Computed values

compound, symmetry, system, method, volume [Å³ per atom]
Ag2HgSnSTe3, "Cc, #9", -, N12, 31.0
Ru7Si2O12, C2/c, -, DFT-HSE06, 10.4
MnNiAl2, "P4/mmm, #123", -, GAM, 13.1
HfVNi4Si4, "Cmmm, #65", -, DFT-PBEsol, 12.7
In2Al2PSb3, P4mm, -, DFT-PBEsol, 24.3
Ru5Pd2Si2Ge2, "P3m1, #156", -, DFT-PBEsol, 14.2
MoAu5, P2/m, -0.8% biaxial strain in the (001) plane, DFT-PBEsol, 16.8
Sc3O, "R-3c, #167", -, SevenNet-l3i5 (machine-learned potential), 17.6